First-principles data

Formula	Space group	Case	Theory	Remark	First plasmon energy E_p (best-conducting or mean polarisation) [eV]
Sc6 Se8 Y1	Fm-3m	wavelength: 633, thickness: 10	PBEsol, for the best-conducting or the mean polarisation	above a zero of ε1 at 1.74 eV that is too damped to count	17.79
Nd4 O15 Sr12	Im-3m	-	r²SCAN, for the best-conducting or the mean polarisation	above a zero of ε1 at 1.83 eV that is too damped to count	2.49
Co3 Fe1 Si8	Pm-3m	-	r²SCAN, for the best-conducting or the mean polarisation	above a zero of ε1 at 2.09 eV that is too damped to count	20.98
Cd12 In12 Na5	I-43m	-	r²SCAN, for the best-conducting or the mean polarisation	-	9.42
Ca1 O24 Sr7 Ta6 V2	R32	wavelength: 555, thickness: 200	r²SCAN, for the best-conducting or the mean polarisation	-	0.71
Ga1 Mn1 Pt1	F-43m	-	r²SCAN, for the best-conducting or the mean polarisation	above a zero of ε1 at 2.18 eV that is too damped to count	14.09
Co1 Ga1 Ge1	F-43m	-	r²SCAN, for the best-conducting or the mean polarisation	above a zero of ε1 at 2.07 eV that is too damped to count	17.75
Cu5 Rb3 Se5	P4/nmm	-	r²SCAN+rVV10, for the best-conducting or the mean polarisation	-	1.26